{"compound": "tetragonal Pb1 Se2 Sn1", "space_group": "No. 123", "method": "WC", "remark": "doubtful: it includes the strain energy of another functional's geometry", "E_mix (ref. PbSe and SnSe, both Fm-3m) [meV/atom]": 7.410}